| crystal | system | method | remark | result |
|---|---|---|---|---|
| α-cristobalite SiO₂ cut along the (101) plane and hydroxylated to 4.9 Q³ Si–OH groups per nm² | etch step (*O)3Si(SH) + HF(g) + H2O(g) → (*O)2SiF(SH) + *OH + H2O(g) (HF breaking the Si-O back bond, with H2O as the proton's relay), 1.63 nm² cell | transition-state theory on r2SCAN+rVV10 | this method missed its lab check on barriers; the products lie above the transition state | log10 of the rate constant of crossing the barrier in s⁻¹ (from the adsorbed state, 25 °C) -12.8; log10 of the rate constant of crossing the barrier in s⁻¹ (from the adsorbed state, 250 °C) -1.7; log10 of the rate constant of crossing the barrier in s⁻¹ (from the adsorbed state, 600 °C) 4.2 |
| Si(100) 2×1 with both atoms of every dimer bearing one H | etch step (*Si)SiF3 → *SiF + SiF2(g) (SiF2 leaving; once the site has reacted with 2 HF), 1.18 nm² cell | transition-state theory on HSE06-D3(BJ)//r2SCAN+rVV10 | r2SCAN+rVV10 missed its lab check on barriers | log10 of the rate constant of crossing the barrier in s⁻¹ (25 °C) -23.9; log10 of the rate constant of crossing the barrier in s⁻¹ (250 °C) -7.8; log10 of the rate constant of crossing the barrier in s⁻¹ (600 °C) 0.7 |
| otherwise H-terminated Si₀.₅Ge₀.₅(001)-(2×1) | reaction SiHCl3(g) → SiHCl2* + Cl* (dissociative adsorption) at the two atoms of one dimer (bare Si and bare Si), 2.46 nm² cell | transition-state theory on r2SCAN+rVV10 | this method missed its lab check on barriers; one random arrangement of the alloy | log10 of the rate constant of crossing the barrier in s⁻¹ (from the adsorbed state, 800 °C) 10.6; log10 of the rate constant of crossing the barrier in s⁻¹ (from the adsorbed state, 1000 °C) 10.8 |